Calculated properties

Compound  Space group  System  Theory  Remark  Result  observed
ordered Si0.5Ge0.5  #156  uniaxially strained by +2.4% along [11-20]  PBEsol  doubtful: the gap is so narrow that the bands may be crossed or inverted  calculated electronic band gap 0.04 eV  Si0.5Ge0.5 (alloy, amorphous): optical gap = 1.43 eV (film, hydrogenated a-Si,Ge:H, about 50 at.% Ge, magnetron sputtered, Tauc plot)
Rb2AgTaS4  #70  fixed Cs2AgTaS4 cell  HSE06@PBE  -  calculated direct band gap 3.684 eV  -
ordered HfS0.5Se1.5  -  two-dimensional (2D) nanosheet  HSE06  -  electron affinity χ 4.88 eV  -
Ni2PI  #8  -  PBE  -  avg. NN distance at the Ni site (3 neighbors) 2.266 angstrom  -
WMo2GeSi5  #8  -  revTPSS  doubtful: it includes the strain energy of another functional's geometry  heat of formation -0.54 eV per atom  -
CdTeMoO6  -  two-dimensional (2D) nanosheet  LDA  -  electron affinity χ 5.07 eV  -
Sn3Se5S  -  two-dimensional (2D) nanosheet, strained +3% along both in-plane axes  revPBE  doubtful  ionisation energy 6.40 eV  -
paraelectric lithium tantalate  -  uniaxially strained by -1.5% along [1-100]  PBEsol  without LO-TO splitting  highest phonon wavenumber at q = 0 (without LO–TO splitting) 908 1/cm  -
Ge4N4OS  #8  uniaxially strained by +2% along [010]  LDA  -  electron band mass 0.29 m0  -
HfZrNbN3  #44  -  PET-MAD-S 1.6 (machine-learned potential)  -  heat of formation -1.69 eV per atom  -
InGa6P2Sb5  #160  -  PBEsol  -  crystallographic density D_x 5.312 g cm⁻³; average distance from each atom to its closest neighbor 2.544 angstrom; lattice parameter a 4.229 angstrom; c 72.88 angstrom; avg. NN distance at the P site (4 neighbors) 2.485 angstrom  -
RuPtS4  Cmmm  -  PET-OMat-S (machine-learned potential)  -  V/N 18.2 Å3/atom  -